Formula, Symmetry, System, Theory, N(E) within ~0.4 eV of E_F [states/eV per atom]
niobium gallium carbide MAX phase, -, "substitutional N impurity at the C site, 1 in 8", HSE06, 0.315
BaAg4As2, #136, -, r2SCAN+SOC, 0.194